Computed values

* ordered CdS₀.₅Se₀.₅ (11-20) [R3m], 4.2 Å thick: PBE electron affinity 3.58 eV
* CaZrCo₄Si₄ [C2/m], neutral silicon vacancy (site 1 of 2), 30 atoms/cell: PBEsol density of states within about 0.4 eV of the Fermi level 0.664 states/eV per atom
* Li3LaBi2 [P-3m1], (10-10) surface, 16.2 Å film: PBE+D3 work function 3.69 eV
* Fe2P-type palladium silicide (10-10), 22.4 Å thick: r2SCAN density of states within about 0.2 eV of the Fermi level 0.202 states/eV per atom